Compound & Space group & Method & Remark & Result \\
\hline
Fe2CoAl & Immm & r2SCAN & metallic, and in good metals electrons carry most of the heat & electronic thermal conductivity by Wiedemann Franz at 300 K (PBEsol) 67 W/(m K); bulk over shear modulus 1.68; longitudinal sound speed 6.39 km/s; transverse sound speed 3.68 km/s; mean sound speed 4.09 km/s; Debye temperature 534 K; minimum lattice thermal conductivity 1.5 W/(m K) \\
Sr7Ru6O21 & No. 146 & r2SCAN & - & plasma frequency 1.20 eV; rms Fermi velocity 3.03 ×10⁵ m/s; resistivity times mean free path 103 ×10⁻¹⁶ Ω m²; lowest plasma frequency 0.02 eV; highest plasma frequency 1.47 eV; resistivity times mean free path along best axis 68.7 ×10⁻¹⁶ Ω m² \\
LaScNi2Si4 & No. 38 & r2SCAN & - & reflectance (450 nm) 47 %; reflectance (550 nm) 50 %; reflectance (633 nm) 51 %; reflectance (650 nm) 51 % \\
Ti3Mo3Ga2 & No. 155 & r2SCAN & - & magnetisation 0.048 T; spin polarisation at Fermi level 14 % \\